Computed values

amorphous HfO2 with an OH density of 6.7 nm⁻² and an adsorbed O-Ru(cymene)(chd·H)* left by O-H* + Ru(cymene)(chd), H2 adsorbed, simulation cell cross-section 1.19 nm² by transition-state theory on r²SCAN+rVV10 (remark: not checked against measurements; one patch of a glass that a learned potential made) -> log10(k_des/s⁻¹) for molecular desorption at 450 °C 13.2